Calculated properties

Task: estimate the HSE06+D3(BJ) result for Pb₂MgI₆ in C2/m.
Answer: average volume per atom 38.0 Å³/atom

Q: What does rSCAN give for GaFeSi in F4̄3m (remark: doubtful: a missing or small moment may come from starting with too little spin, or none)?
A: The average volume per atom is 13.9 Å³/atom.